DFT results

| crystal | method | remark | reaction barrier referenced to the separately adsorbed reactants [eV] |
|---|---|---|---|
| elementary step CH3NC(CH3)NC* + O* → CH2NC(CH3)NC* + OH* on Co(0001) | optB88-vdW//rev-vdW-DF2 | the same calculation in rev-vdW-DF2 missed its lab check | 1.43 |